DFT results

We ran r2SCAN+rVV10 on AuPbSb (P63mc) and found that its plasma frequency is 3.45 eV, its rms Fermi velocity is 7.43 ×10⁵ m/s, its resistivity times mean free path is 32.4 ×10⁻¹⁶ Ω m², its lowest plasma frequency is 3.37 eV, its highest plasma frequency is 3.49 eV and its resistivity times mean free path along best axis is 31.4 ×10⁻¹⁶ Ω m².
We ran r²SCAN on Hf2TiNbC4 (P2/m) and found that its plasma frequency is 5.27 eV, its rms Fermi velocity is 7.78 ×10⁵ m/s, its resistivity times mean free path is 13.9 ×10⁻¹⁶ Ω m², its lowest plasma frequency is 5.24 eV, its highest plasma frequency is 5.30 eV and its resistivity times mean free path along best axis is 13.7 ×10⁻¹⁶ Ω m².